DFT results

[r²SCAN+U] orthorhombic MnSbO4 in No. 65: energy offset ΔE to the next same-spin valence band = 0.45 eV
[r²SCAN] tetragonal Mn3Rh4Sb in No. 139: d(log moment)/d(log volume) = 0.19, bulk modulus (K) = 184 GPa
[r²SCAN+U shifted to the HSE06 gap] Li5MnCl8 in Cmmm: a-axis refractive index at 589 nm = 1.93, b-axis refractive index at 589 nm = 1.74, real part of the refractive index for E ∥ c at 589 nm = 1.97
[r²SCAN] orthorhombic MoNi2Si3 in No. 26: number of electrons in occupied 4d states per Mo atom = 5.7, Mo 4d-band center vs. E_F (occupied states) = -2.82 eV, number of electrons in occupied 3d states per Ni atom = 8.9, Ni 3d-band center vs. E_F (occupied states) = -2.71 eV, number of electrons in occupied 3p states per Si atom = 2.8, Si 3p-band center vs. E_F (occupied states) = -4.17 eV
[HSE06] monoclinic Ba3Ca2Sb4 in No. 12: theoretical min. direct gap = 0.22 eV, theoretical energy gap including spin-orbit interaction = 0.09 eV, theoretical E_g^dir (with SOC) = 0.16 eV
[r²SCAN+U] trigonal SrBiPuO6 in No. 163: theoretical min. direct gap = 2.06 eV, theoretical energy gap including spin-orbit interaction = 1.75 eV
[r²SCAN] monoclinic C20H18FeO in No. 4: non-SOC r2SCAN band gap = 2.66 eV
[r²SCAN+rVV10] orthorhombic Sr5Ag2N in No. 69: CIE 1976 lightness = 64, a* = 9, color parameter b* = -4, colour coordinate C* (CIELAB) = 9